With rev-vdW-DF2, we obtain for the surface reaction CHCHCCHCHC_ads → CHCCHCHC_ads + CH_ads over Co(0001) a r‡(C–C), breaking bond of 1.96 Å, an abs(ν_imag) at the TS, rigid slab of 291 cm^-1, a net Bader charge on the adsorbate in the activated complex of -1.47 e and a ZPE(TS) − ZPE(reactant state) of -0.05 eV. With optB88-vdW//rev-vdW-DF2, we obtain for CH₂C(C)CHO* + O* → CH₂C(C)CO* + OH* on Ru(101̄5) (remark: the same calculation in rev-vdW-DF2 missed its lab check) an activation barrier with respect to the separately adsorbed reactants of 1.91 eV. Calculations on substitutional silicon on the phosphorus site (Si(P)) in zincblende AlP [F4̄3m, No. 216] (BTE-RTA, T = 300 K, q = -1, n_def = 1e20 cm⁻³, carrier-phonon scattering not included) with r2SCAN + T-matrix and Boltzmann transport (remark: this method missed its lab check on dopants that give free carriers; the defect's scattering is probably a little low; the change in the bonds probably reaches beyond the atoms calculated) yield a phonon frequency f_50 at 50% of the accumulated κph of 3.0 THz and a phonon MFP Λ at κ_cum/κL = 50% of 220 nm. Calculations on the reaction CH3CCH2* → CH3CCH* + H* on Ni/Si-terminated NiSi(111) with r2SCAN+rVV10//rev-vdW-DF2 (remark: the same calculation in rev-vdW-DF2 missed its lab check) yield an ETS − EIS, with the adsorbed reactant as initial state of 1.42 eV.